Calculated properties

When Fe7InCN [F-43m] is calculated with PBEsol, the mean density of states in a window of roughly ±0.4 eV centred on E$_F$ is 1.124 states/eV per atom, the spin polarization ratio near the Fermi energy is -27.37 %, the G$_H$ is 98.10 GPa, the Young's modulus (Voigt–Reuss–Hill average) is 259.3 GPa, the frequency of the highest optical mode at Γ in the computed cell is 720.3 cm⁻¹ and the highest spin moment of any atom is 3.090 μ_B.

We ran HSE06 on KV3Sb5 [P6/mmm] and found that its mean density of states in a window of roughly ±0.4 eV centred on E$_F$ is 0.457 states/eV per atom.

We ran LDA on Ca2AgIn [Fm-3m] and found that its mean density of states in a window of roughly ±0.4 eV centred on E$_F$ is 0.660 states/eV per atom.

When Zr$_2$O [P4$_2$/mnm] is calculated with PBEsol, the mean density of states in a window of roughly ±0.4 eV centred on E$_F$ is 0.556 states/eV per atom, the C$_{11}$ is -335.4 GPa, the C$_{12}$ is 754.3 GPa, the C$_{13}$ is 108.1 GPa, the C$_{33}$ is 298.6 GPa and the C$_{44}$ is 123.2 GPa.

When SrIr2Si2 [Fmmm] is calculated with r²SCAN, the mean density of states in a window of roughly ±0.4 eV centred on E$_F$ is 0.257 states/eV per atom.

We ran r2SCAN+SOC on the $\mathrm{Pb_{Al}}$ defect (next to 10 Al and 2 Ta) in TaAl$_7$ [Fm$\bar{3}$m] (substituted fraction x = 1/56) and found that its mean density of states in a window of roughly ±0.4 eV centred on E$_F$ is 0.566 states/eV per atom.

We ran HSE06 on a neutral Cu vacancy (9-fold site) in TiCu2Al3 [Pm] (24-atom cell) and found that its mean density of states in a window of roughly ±0.4 eV centred on E$_F$ is 0.342 states/eV per atom.

We ran r2SCAN+SOC on a neutral S interstitial in Nb6InS8 [P3] (30-atom cell) (remark: doubtful: the average over energy may be far from the value at the Fermi level itself, and can even change the other way) and found that its mean density of states in a window of roughly ±0.4 eV centred on E$_F$ is 0.222 states/eV per atom.